atomic Cl adsorbed on Al-terminated Al3Ti(110) precovered with 8.6 C per nm², 1.4 nm² cell by rev-vdW-DF2 (remark: the surface itself rearranges; the layer rearranges into a lower form than its reference; may include a further rebuilding of the surface) → shortest bond from adsorbate Cl to surface Al 2.32 Å